Computed values

Formula, Space group, Functional, Formation energy [eV per atom]
cubic Pt7Sn, No. 225, r2SCAN, -0.2